Calculated properties

Q: What does RPBE//rev-vdW-DF2 give for Al/Ni-terminated NiAl(110) with adsorbed CH3NC(CH3)NCH2 (remark: the same calculation in rev-vdW-DF2 missed its lab check on binding energies)?
A: The harmonic free energy of adsorption at 10 Pa (200 °C) is 0.53 eV, the harmonic free energy of adsorption at 10 Pa (300 °C) is 0.83 eV and the harmonic free energy of adsorption at 10 Pa (400 °C) is 1.13 eV.

Q: What does transition-state theory on HSE06-D3(BJ)//r2SCAN+rVV10 give for bis(ethylcyclopentadienyl)ruthenium adsorbed on (0001) surface of β-Si3N4 with 6.0 OH and 6.0 NH groups per square nanometre (supercell area 1.50 nm², p_gas = 10 Pa) (remark: not checked against measurements; the slab has a lower form)?
A: The log10 of the equilibrium fractional coverage by the intact molecule, ignoring reactions (250 °C) is -5.7.

Task: estimate the DFT-LDA result for perovskite-phase SrTiO3 with Zr occupying 1 of the Ti sites in 4 formula units (epitaxial (001) film, -3% misfit strain, single-domain P4 phase, pseudocubic frame with a ≤ b, at 0 K and constant strain) (remark: the same calculation in r2SCAN+rVV10 missed its lab check; for one orientation of the dopants; the cell is polar, so this may be a frozen ferroelectric's response; omits the quantum motion that keeps real SrTiO3 non-polar).
Answer: mean static permittivity 53.9, static permittivity normal to the film 40.1, static permittivity along a 60.8, static permittivity along b 60.8 and static permittivity along c 40.1

Task: estimate the rev-vdW-DF2 result for Mo(CO)6 adsorbed on the clean Co(0001) surface (molecular adsorption, coverage 1.19 nm⁻²) (remark: at best metastable, as a reacted form is lower in r2SCAN+rVV10).
Answer: shortest bond from adsorbate Mo to surface Co 2.61 Å

Q: What does r2SCAN with semicore states give for a Ga atom (bonded to 4 O at 1.82 to 1.88 Å) (the lower in coupling of 2 such) in amorphous-phase InGaZnO4 (defect-free quenched configuration #1) (remark: such values missed their lab check; a learned potential made the glass)?
A: The quadrupole coupling C_Q of ⁷¹Ga is 10.7 MHz.

Q: What does r2SCAN meta-GGA give for Na substituting for Ga at a mixed (a+c) threading dislocation in GaN (P63mc, #186) (slip vector 1/3⟨11-23⟩, slip plane (1-100), line sense [0001], minimum-energy core found, single defect in a cell 10.4 Å long along the line)?
A: The distance from Na to its nearest atom (in the bulk, charge -2) is 2.2 Å and the Löwdin charge of Na (in the bulk, charge -2) is 0.80 e.

Q: What does r2SCAN on r2SCAN+rVV10 geometries give for a freestanding rutile-type TiO2 (P42/mnm) nanosheet with (110) faces and a thickness of 4 cation layers (biaxially strained by -2%, no adsorbates) (remark: not checked against measurements; these methods wrongly put other TiO2 phases below rutile)?
A: The energy relative to the bulk rutile (P42/mnm) phase without strain is 204.8 meV per cation and the energy of the equally strained crystal that it was cut from relative to the bulk rutile (P42/mnm) phase without strain is 60.1 meV per cation.

Q: What does LC-ωPBE-D3(BJ)/SMD//B3LYP-D4 give for the aqueous cleavage of the Si-C bond of Si(OH)3-CH=CH2 (a cluster model of a low-k film, as made or after a plasma) by HF (1 M etchant, 3 more waters treated explicitly, direct channel with no intermediate adduct, distinct from the lowest-lying path found) (remark: this method missed its lab check)?
A: The Gibbs energy barrier at 25 °C (largest rise from the reactants or any minimum reached first) is 150.5 kJ/mol.

Task: estimate the B2GP-PLYP-D3(BJ)//ωB97X-D3(BJ) result for the gas-phase ion-pair formation e⁻ + HfCp(NMe2)3 → Hf(NMe2)3⁺ + Cp⁻ + e⁻ (remark: not checked against measurements).
Answer: thermochemical threshold energy at 0 K 7.85 eV

Task: estimate the r2SCAN meta-GGA result for C_i in diamond (C) (net charge -2 e) (remark: such values missed their lab check).
Answer: initial-state C 1s binding-energy shift from the perfect crystal (mean over 2 atoms 2.1 Å from the defect's centre) -1.73 eV, initial-state C 1s binding-energy shift from the perfect crystal (one atom 2.3 Å from the defect's centre) -1.24 eV, initial-state C 1s binding-energy shift from the perfect crystal (one atom 2.4 Å from the defect's centre, the lower in value of 2 sorts there) -2.42 eV, initial-state C 1s binding-energy shift from the perfect crystal (mean over 2 atoms 2.4 Å from the defect's centre, the higher in value of 2 sorts there) -1.31 eV, initial-state C 1s binding-energy shift from the perfect crystal (mean over 2 atoms 2.5 Å from the defect's centre, the lower in value of 2 sorts there) -1.56 eV and initial-state C 1s binding-energy shift from the perfect crystal (mean over 2 atoms 2.5 Å from the defect's centre, the higher in value of 2 sorts there) -1.15 eV

Q: What does DD-r2SCAN give for S on O's site next to a vacancy of O in α-quartz SiO2 (P3221) (net spin 1 μB at charge +1 and 0 μB at charge 0, in a metastable form at charge +1) (remark: one charge is never the lowest (negative U); such values missed their lab check)?
A: The emission width at 0 K (electron capture at charge +1) is 0.65 eV and the emission width at 0 K (hole capture at charge 0) is 0.64 eV.

Q: What does r2SCAN+rVV10 give for Be-Sn co-doped wurtzite AlN with 12.5% Be and 12.5% Sn on the cation sites (zero pressure, one Al36Be6Sn6N48 SQS) (remark: not checked against measurements)?
A: The lattice constant a is 3.125 Å and the lattice constant c is 5.004 Å.

Q: What does LC-ωPBE-D3(BJ)/SMD//B3LYP-D4 give for the aqueous oxidation of the Si-H bond of Si-H on the dimer of a nine-atom cage cut from Si(100) and capped with H (a cluster model of silicon) by HO2⁻ (3 extra explicit H2O, [etchant] = 1 M, multistep oxidation pathway) (remark: this method missed its lab check)?
A: The Gibbs energy of the reactant complex relative to the separated reactants (25 °C) is 14.4 kJ/mol, the Gibbs energy of the first transition state relative to the separated reactants (Si-O forms, 25 °C) is 37.2 kJ/mol, the Gibbs energy of the intermediate relative to the separated reactants (adduct, 25 °C) is 29.9 kJ/mol, the Gibbs energy of the second transition state relative to the separated reactants (H-O forms, Si-H breaks, O-O breaks and H transfer, 25 °C) is 114.4 kJ/mol and the Gibbs energy of the product complex relative to the separated reactants (25 °C) is -409.4 kJ/mol.

Q: What does RPBE + defect scattering theory give for Cl at the Al position in cubic PtAl2 (No. 225) (remark: not checked against measurements; spin-orbit coupling would change it)?
A: The residual resistivity in the dilute limit is 11.5 μΩ cm per at.%.

Task: estimate the r2SCAN+rVV10 result for the reaction O-H* + Ru(tmm)(CO)3 → O-Ru(CO)3(tmm·H)* (Ru(tmm)(CO)3 = tricarbonyl(trimethylenemethane)ruthenium) at a full inhibitor layer of bis(dimethylamino)dimethylsilane (bound by SiMe2(NMe2)2 + H* → SiC4H12N* + C2H7N; 3.1 per nm²), less one molecule per cell, on amorphous Ta2O5 with 4.7×10¹⁴ OH/cm² (A = 1.27 nm² per cell) (remark: not checked against measurements; one patch of a glass that a learned potential made; the slab has a lower form).
Answer: reaction energy (from the separated reactants to the adsorbed products) -0.40 eV

Task: estimate the DFT (PBEsol) result for a 4-atom In cluster adsorbed on H-passivated Si(100)-2×1, one H bonded to every dimer atom (lowest-lying isomer found, unreacted with the support) (remark: the same calculation in r2SCAN+rVV10 missed its lab check; rests on an intact structure that is metastable against reacting with the surface; the flat form isn't level).
Answer: binding energy per atom against isolated adatoms (positive if bound) 0.30 eV, energy to detach one atom as an isolated adatom 0.53 eV, binding energy per atom against free atoms (positive if bound) 1.75 eV and energy to split into adsorbed clusters of 2 and 2 atoms 0.85 eV

Q: What does RPBE give for Ru diffusion via vacancies in hcp Ru (path: a nearest-neighbour hop in the basal plane) (remark: the same calculation in PBEsol missed its lab check)?
A: The migration volume (positive if pressure raises the barrier) is 3.0 Å³, the slope of the migration barrier with tensile biaxial strain in the (001) plane is -71 meV/%, the slope of the migration barrier with tensile strain under uniaxial stress along [100] (minimum over orientations) is -53 meV/% and the slope of the migration barrier with tensile strain under uniaxial stress along [100] (maximum over orientations) is 27 meV/%.

Task: estimate the r2SCAN meta-GGA result for N_O in monoclinic Ga2O3 (O site with 3 Ga ligands, mean bond length 1.87 Å, net spin moment 0 μB when the charge is +1 and 1 μB when it is 0) (remark: a lower electronic state was found; the host also self-traps holes; such barriers missed their lab check, and real ones can be far lower).
Answer: classical capture barrier from the configuration-coordinate curves (hole capture at charge 0) 0.39 eV

Q: What does optB88-vdW//rev-vdW-DF2 give for N/Ti-terminated TiN(100) with adsorbed H2 (remark: the same calculation in rev-vdW-DF2 missed its lab check)?
A: The adsorption energy (negative if bound) is -0.13 eV.

Q: What does HSE06-D3(BJ) on r2SCAN+rVV10 geometries give for a bilayer of H-WSTe (S-W-Te from the bottom) on WSe2 in AbA AcA stacking (stacking sequence read from the bottom up, capital letters denote anions, lattice-matched by strain) (remark: not checked against measurements)?
A: The electrostatic potential step (vacuum above minus below) is 1487.4 mV.

Q: What does harmonic transition-state theory on rev-vdW-DF2 give for the elementary step hfac* + H2O2* → H(hfac)* + OOH* over Rh(111) (Hhfac: hexafluoroacetylacetone (enol), hfac: hexafluoroacetylacetonate) (remark: this method missed its lab check on barriers; a lower minimum lies just before the saddle)?
A: The log10 of the forward rate constant in s⁻¹ (200 °C, per site at unit coverages) is 10.8, the log10 of the forward rate constant in s⁻¹ (300 °C, per site at unit coverages) is 10.9 and the log10 of the forward rate constant in s⁻¹ (400 °C, per site at unit coverages) is 10.9.

Task: estimate the r2SCAN with semicore states result for an In atom (bonded to 5 O at 2.06 to 2.22 Å) in amorphous-phase In2O3 (defect-free quenched configuration #2) (remark: such values missed their lab check, which had only other elements; a learned potential made the glass).
Answer: quadrupole coupling C_Q of ¹¹⁵In 252 MHz

Q: What does optB88-vdW//rev-vdW-DF2 give for the reaction Rh(acac)3* + H* → Rh(acac)2* + Hacac* on Si-terminated MnP-type RhSi(011) (axes b < a < c) (Hacac: acetylacetone (enol), acac: acetylacetonate) (remark: this method puts whole depositions too far uphill)?
A: The reaction energy (each species adsorbed separately) is -2.79 eV.

Task: estimate the DFT (PBEsol) result for the band of the bend of OH bonded to two Hf (the lower in wavenumber of 2 such; 2 modes per cell) at the reacting site before the step O-H* + SiMe3(NMe2) → O-SiMe3* + HNMe2 on hydroxyl-terminated monoclinic HfO2(-111) with 2.3 terminal and 2.3 bridged OH per nm² (in-plane cell area of 1.3 nm²) (remark: not checked against measurements).
Answer: infrared intensity (per cell, field normal to the surface) 44 km/mol

Q: What does r2SCAN meta-GGA give for the 24 Zn atoms in amorphous In-Zn oxide (In:Zn = 2:1) (defect-free, quenched sample 2) (remark: not checked against measurements; a learned potential made the glass)?
A: The standard deviation over atoms of the initial-state Zn 1s shift is 0.28 eV, the lowest initial-state Zn 1s binding-energy shift (relative to their mean) is -0.74 eV and the highest initial-state Zn 1s binding-energy shift (relative to their mean) is 0.52 eV.

Q: What does B2GP-PLYP-D3(BJ)//ωB97X-D3(BJ) give for the electron-induced dipolar dissociation of gaseous NbF2Cl2 into Cl⁻ and NbF2Cl⁺ (remark: not checked against measurements)?
A: The thermochemical threshold energy at 0 K is 8.89 eV.

Task: estimate the ωB97M-V//ωB97X-D3(BJ) result for the gas-phase dissociation Rh(Me-amd)(CO)2⁻ → Rh(CO)2⁻ + Me-amd (Me-amd: N,N'-dimethylacetamidinato) (remark: not checked against measurements).
Answer: dissociation energy at 0 K 2.24 eV

Q: What does ωB97M-V//r2SCAN+rVV10 give for the reaction GeH2(g) + H* → GeH3* (insertion in a surface bond) at a surface Ge atom on H-terminated Ge(111) (A = 1.25 nm² per surface cell) (remark: not checked against measurements; a barrierless path may exist)?
A: The activation barrier (from the adsorbed state) is 0.14 eV, the transition-state energy (relative to the separated reactants) is -0.47 eV and the reverse barrier is 1.69 eV.

Q: What does ωB97M-V//ωB97X-D3(BJ) give for gaseous MgBr (name: magnesium monobromide)?
A: The change in the cation's energy on relaxing from the neutral's geometry is -0.07 eV and the change in the anion's energy on relaxing from the neutral's geometry is -0.15 eV.

Task: estimate the harmonic free energies on optB88-vdW//rev-vdW-DF2 result for the NH3(ads) layer on ScSi(010) (Sc/Si-term., c < a < b) (in-plane cell area 1.16 nm²) (remark: not checked against measurements; rough, and ignores reactions).
Answer: equilibrium coverage (200 °C, under 10 Pa of NH3) 0.9 per nm², equilibrium coverage (300 °C, under 10 Pa of NH3) 0.0 per nm² and equilibrium coverage (400 °C, under 10 Pa of NH3) 0.0 per nm²

Q: What does rev-vdW-DF2//PBE0-D3(BJ) give for the gas-phase reaction vtms → Si(CH3)3 + CH2CH (vtms: vinyltrimethylsilane, SiC5H12) (remark: not checked against measurements)?
A: The reaction enthalpy at 298 K is 395.8 kJ/mol.

Task: estimate the HSE06-D3(BJ)//r2SCAN+rVV10 result for the reaction Al* + 3 F* + 3 SiH4(g) → AlH3(g) + 3 SiH3F(g) at the added Al atom (originally bonded to 5 F) on α-AlF3(01-12) with one extra AlF3 formula unit (surface area of 1.92 nm² per cell) (remark: r2SCAN+rVV10 missed its lab check on which materials etch).
Answer: overall reaction energy per atom removed 5.01 eV